DFT results

compound, symmetry, case, method, conduction-band DOS effective mass from HSE06 [m_e]
tetragonal Ba2GeS10Sb4, P42/mbc, -, "HSE06 with spin-orbit coupling where it matters, at 300 K", 0.43
trigonal As8O7Zn4, P3, carriers: electrons, "HSE06 with spin-orbit coupling where it matters, at 300 K", 1.28
ScAsSe2S, P21/m, -, "HSE06 with spin-orbit coupling where it matters, at 300 K", 1.23
SiP, P-62c, carriers: electrons, "HSE06 with spin-orbit coupling where it matters, at 300 K", 3.07